DFT results

hexagonal Ag3Ni2Zr in #191 was studied in GGA-PBEsol, where its ΔH_f equals 0.17 eV/atom.